## Pd6PtIn (space group C2/m, monoclinic)
DFT (r2SCAN) results
Fermi-level DOS projected onto Pd 4d orbitals (per eV per Pd atom): 0.93
Fermi-level DOS projected onto Pt 5d orbitals (per eV per Pt atom): 1.51
Fermi-level DOS projected onto In 5s orbitals (per eV per In atom): 0.049
Fermi-level DOS projected onto In 5p orbitals (per eV per In atom): 0.22

## La4GaSnO (space group Cmcm, orthorhombic)
DFT (r2SCAN) results
Fermi-level DOS projected onto O 2p orbitals (per eV per O atom): 0.053